Simulation summary

At the r²SCAN+rVV10 level, N-substituted o-HfO$_{2}$ (Pca2₁, polar) with N on 3.12% of anion sites and compensating vacancies on 1.56% of O sites (Hf$_{32}$O$_{61}$N$_{2}$ cell, film with (111) orientation at 0% equibiaxial strain) shows a mean Hf charge state from Bader partitioning, positive for electron loss of 2.71 e. According to r²SCAN+rVV10, tetragonal (P42/nmc) Hf0.5Zr0.5O2 with Se on 6.25% of the anion sites (stress-free, one quasi-random Hf16Zr16O60Se4 cell) (remark: the tetragonal cell is distorted, and is tetragonal only on average) has a mean Hf charge state from Bader partitioning, positive for electron loss of 2.68 e, a mean Zr charge state from Bader partitioning, positive for electron loss of 2.64 e, a mean O charge state from Bader partitioning, positive for electron loss of -1.35 e and a mean Se charge state from Bader partitioning, positive for electron loss of -1.03 e.